{"compound": "three-step Co(acac)3/SiCl4/H2 thermal ALD process for CoSi2 on Si-terminated CoSi2(111)", "system": "doses: 10 Pa for 2 s then 100 Pa for 10 s then 100 Pa for 10 s, with 5 s purges, acac: acetylacetonate", "method": "a mean-field microkinetic model on rev-vdW-DF2 (worse than guessing on published processes)", "remark": "this model missed its lab check; growth from the precursor alone may be false; the model has no sink for the precursor's carbon, so any that stays limits growth; no growth of CoSi2; that may be false, as this functional puts deposition too far uphill; not yet steady", "net GPC (Co, 400 °C) [atoms/nm²]": 0.078}